Simulation summary

H/Si(100)-(2×1) (1 H per dimer atom) + HCl (1.7 nm⁻²), recoil ejection of Cl from the surface, 4.899 eV primary knock-on atom Cl in the topmost position, 1 Cl–Si bond to the slab, directed along the normal toward vacuum, 1.18 nm² cell, 0 K, one simulation / r2SCAN molecular dynamics / maximum restoring force on the Cl atom 2.59 eV/Å / outward normal displacement of Cl at peak force 0.60 Å / exit angle relative to the surface normal as the chlorine breaks free 12 degrees / in-plane kinetic energy of Cl on leaving the surface 0.03 eV / slab KE as Cl clears the surface 0.31 eV / maximum slab-atom displacement d_max as the Cl clears the surface 0.26 Å
initially bare TiN(100), then modified (added Cl: 1.4 per nm²), recoil ejection of Cl from the surface, kick along the outward normal to the Cl atom, which has 1 Cl-Ti bond to the surface and is outermost, 0.71 nm² cell at 0 K, one trajectory after a recoil of 4.477 eV / r2SCAN molecular dynamics (remark: the fragment may still share charge with the slab where its flight was stopped) / maximum restoring force on the Cl atom 1.75 eV/Å / outward normal displacement of Cl at peak force 0.50 Å / exit angle relative to the surface normal as the chlorine breaks free 0 degrees / in-plane kinetic energy of Cl on leaving the surface 0.00 eV / slab KE as Cl clears the surface 0.20 eV / maximum slab-atom displacement d_max as the Cl clears the surface 0.14 Å